First-principles data

crystal, symmetry, case, method, result
SrCu2Si, P63/mmc, on the lattice of CaCu2Si, r2SCAN+SOC, calculated E_g 0.00 eV
Ba2Sn3O8, C2/m, -, vdW-DF3-opt1, hole effective mass (harmonic mean over directions) 2.160 m_e
ScNbO4, C2/m, -, SCAN+rVV10, electron band mass 1.04 m_e
MoNi5, "Cmmm, #65", at 2 GPa, hybrid DFT (HSE06), "near-Fermi-level density of states (DOS, window half-width ≈ 0.2 eV) 0.449 states/eV per atom"
NaAlPH, "P6_3mc, #186", -, hybrid DFT (HSE06), calculated E_g 3.18 eV
Li3LaP2, "P-3m1, #164", -, hybrid DFT (HSE06), mean atomic volume 17.6 Å^3/atom
HfIr7, "Fm-3m, #225", -, rev-vdW-DF2, "near-Fermi-level density of states (DOS, window half-width ≈ 0.2 eV) 0.736 states/eV per atom"
Cu2GaAlO4, "P-3m1, #164", at 12 GPa, DFT (r2SCAN), lattice constant a 2.833 Å; c 11.30 Å; D_calc 6.086 g cm⁻³; avg. NN distance r_NN 1.852 Å; shortest O–neighbor distance in the first coordination shell 1.830 Å; largest O–ligand distance in the first coordination shell 1.939 Å